{"compound": "trigonal HfZr2TaN4", "space_group": "P3m1, no. 156", "method": "PET-OMAD-S (machine-learned potential)", "V/N [Å^3/atom]": 11.3}